Crystal	Space group	Case	Functional	Remark	Log10 of the permeability in atoms/(m s) (100 °C)	Log10 of the permeability in atoms/(m s) (400 °C)	Log10 of the permeability in atoms/(m s) (800 °C)
hexagonal TaN (tantalum mononitride)	P-6m2	interstitial fluorine (Fᵢ) diffusion, along the fastest direction [001], p(F₂) = 1 bar, assuming a dilute solution and no compound formation	r2SCAN+rVV10 + harmonic transition-state theory on rescaled r2SCAN geometries and vibrations	not checked against measurements; a lower path may have been missed	-45.0	-17.0	-4.0
orthorhombic TiSi₂ (titanium disilicide)	Cmcm	interstitial hydrogen (Hᵢ) diffusion, fastest diffusion direction [100], 1 bar H₂, dilute limit assumed, tunneling and compound formation neglected	RPBE + harmonic transition-state theory on rescaled r2SCAN geometries and vibrations	not checked against measurements	-0.4	8.4	12.5
cubic Cu (copper)	Fm-3m	interstitial boron (Bᵢ) diffusion, p(B₂H₆) = p(H₂) = 1 bar, assuming a dilute solution and no compound formation	r2SCAN + harmonic transition-state theory	this method missed its lab check on diffusivities	-6.3	9.2	16.5
cubic AlIr	Pm-3m	interstitial chlorine (Clᵢ) diffusion, p(HCl) = p(H₂) = 1 bar, assuming a dilute solution and no compound formation	r2SCAN+rVV10 + harmonic transition-state theory on rescaled r2SCAN geometries and vibrations	not checked against measurements; the real crystal is probably full of vacancies, unlike this ideal one; the small cell strains the interstitial, raising its energy; the small cell strains the saddle, raising its energy	-118.5	-58.0	-29.9